compound; space group; method; calculated bandgap [eV]; experimental value
chalcopyrite AgTlS2; -; r²SCANh; 0.38; AgTlS2 (phase not stated): band gap 1.1 eV
Na2N; I4/mmm; r²SCAN+rVV10; 0.00; -
Al3MgON3; Pmn21; DD-RSH-CAM; 5.64; -
Ag2LiPO4; Pmn21; HSE06; 2.74; -